Computed values

formula; case; theory; remark; result
α-cristobalite SiO2(101) with 4.9 single silanols per nm²; "reaction Zn-O-H* + LaCp3 → Zn-O-La(C5H5)2* + CpH (next cycle's ligand exchange; following O-H* + ZnMe2 → O-ZnMe* + CH4 and then O-ZnMe* + H2O → O-Zn(OH)* + CH4; the grafted Zn is bonded to one O and one OH of the surface), 1.63 nm² cell"; RPBE//r2SCAN+rVV10; "r2SCAN+rVV10 missed its lab check on barriers; other bonds change too"; "ΔE‡ relative to the adsorbed reactants 0.29 eV; TS energy relative to isolated reactants 0.48 eV; backward activation energy from the adsorbed product complex 0.68 eV; overall energy barrier including desorption (largest rise from any state to a subsequent one) 0.48 eV"
Si(110) with a monolayer of H (one on each outermost Si atom); etch step H2O2(g) → H2O (near the surface, with no covalent bond to it) + O (on the site's own Si and its neighbour H), with the surface's Si-H parted (the first reaction of H2O2 near the Si-Si back bond of (*Si)(*SiH)2SiH), periodic slab with a lateral area of 1.25 nm²; r2SCAN+rVV10; "this method missed its lab check on barriers; another bond may react more easily"; "reaction barrier measured from the adsorbed initial state 0.80 eV; TS energy relative to isolated reactants 0.58 eV; Ea (reverse) 5.06 eV; overall energy barrier (largest rise from any state to a later one) 0.80 eV"